First-principles data

crystal & space group & system & method & result \\
\hline
V3WNi3Si5 & R3m & - & MACE-MPA-0 (machine-learned potential) & volume 14.1 Å³ per atom \\
VMgN$_2$ & P6$_3$/mmc & - & MS2 & density of states within about 0.2 eV of the Fermi level 0.166 states/eV per atom; spin polarisation near the Fermi level -66.16 %; largest spin moment on one atom 0.884 μB \\
Au$_2$NiPd$_3$ & P4/mmm & alternating spin-up and spin-down (100) planes & BLYP & net moment 0.00 μB per atom \\
ordered Cd$_{0.25}$Hg$_{0.75}$S & R3m & ε = +2.4% along [1-100], all other strain components zero & Stillinger-Weber (force field) & energy relative to the unstrained cell 4.719 meV/atom; uniaxial stress, positive in tension 2.486 GPa \\
WBi$_6$O$_{12}$ & R-3 & - & r2SCAN & calculated band gap 2.65 eV \\
PtCoSi & P6$_3$/mmc & - & r2SCAN & density of states within about 0.2 eV of the Fermi level 0.548 states/eV per atom \\
ordered In$_{2.5}$Ga$_{0.5}$Te$_4$ & I-4 & uniaxially strained by -3% along [001] & PET-MAD-S 1.6 (machine-learned potential) & volume 32.7 Å³ per atom \\
Cd3MgO4 & Cmmm & - & MACE-MPA-0 (machine-learned potential) & volume 12.7 Å³ per atom \\